Computed values

HSE06 gives a F_i-C_O pair in monoclinic ZrO2 (remark: C_O–F_i(+4) can rearrange into a lower defect; C_O–F_i can rearrange into a lower defect) a net spin moment (charge +4) of 1 μB.
HSE06 gives a H_i-v_Si pair in 3C-SiC (remark: v_Si–H_i(+1) can rearrange into a lower defect; v_Si–H_i can rearrange into a lower defect) a net spin moment (charge +1) of 0 μB.
HSE06 gives N on O's site next to interstitial Li in wurtzite ZnO (space group P63mc) (remark: N_O–Li_i(+4) may not be converged) a net spin moment (charge +4) of 2 μB.
HSE06 gives Ca on Hf's site next to Nb on Hf's site in monoclinic HfO2 (space group P21/c) a net spin moment (charge -1) of 0 μB, a net spin moment (charge -2) of 1 μB and a net spin moment (charge -3) of 2 μB.
HSE06 gives a N_O-F_O pair in anatase (TiO2) a net spin moment (charge 0) of 0 μB.
HSE06 gives a Sc_Hf-Al_Zr pair in monoclinic HfZrO4 (space group Pc, #7) (chemically ordered alloy) (remark: the host may rearrange around Al_Zr–Sc_Hf(0); Al_Zr–Sc_Hf can rearrange into a lower defect) a net spin moment (charge 0) of 0 μB.
HSE06 gives a v_S-Nb_Mo pair in 2H-MoS2 a net spin moment (charge 0) of 1 μB, a net spin moment (charge -1) of 0 μB and a net spin moment (charge -2) of 1 μB.
HSE06 gives a v_Y-Ge_Y pair in cubic Y2O3 (remark: the host may rearrange around Ge_Y–v_Y(+1)) a net spin moment (charge +1) of 1 μB.
HSE06 predicts that an In_Ga-Ga_As pair in cubic GaAs (remark: another spin is within 0.1 eV) has a net spin moment (charge +1) of 1 μB and a net spin moment (charge 0) of 0 μB.
HSE06 predicts that a v_Si-C_Si pair in beta-Si3N4 (remark: C_Si–v_Si(+1) can rearrange into a lower defect; the host may rearrange around C_Si–v_Si(+1); C_Si–v_Si can rearrange into a lower defect; another spin is within 0.1 eV) has a net spin moment (charge +1) of 3 μB.
HSE06 predicts that N on O's site next to N on O's site in ZrSiO4 (space group I41/amd) (remark: the host may rearrange around N_O–N_O(+3)) has a net spin moment (charge +3) of 1 μB.
HSE06 gives a Zn_Ga-N_O pair in β-Ga2O3 (space group C2/m, #12) (remark: the host may rearrange around N_O–Zn_Ga(+4)) a net spin moment (charge +4) of 0 μB.